Simulation summary

With DFT-r2SCAN, we obtain for PdPb<sub>2</sub> in I4/mcm a lowest optical phonon frequency at Γ (imaginary shown as negative) of 52.32 cm-1.
With DFT-r2SCAN, we obtain for PdNiO<sub>2</sub> in R-3m (-0.5% biaxial strain in the (0001) plane) a lattice strain perpendicular to the (0001) planes of 0.267 %.
Calculations on YPt4In in F-43m with DFT-HSE06 (remark: without LO-TO splitting) yield a highest phonon wavenumber at q = 0 (without LO–TO splitting) of 244 cm-1.
Calculations on ordered Ni<sub>5</sub>Sn<sub>0.5</sub>Si<sub>0.5</sub> in C2/m with DFT-r2SCAN yield an E<sub>f</sub> of -0.1 eV/atom.